Within DFT-r2SCAN, the (010) surface of Be7SiN6 (Pmm2) is found to have a surface energy of 1.8 J/m2.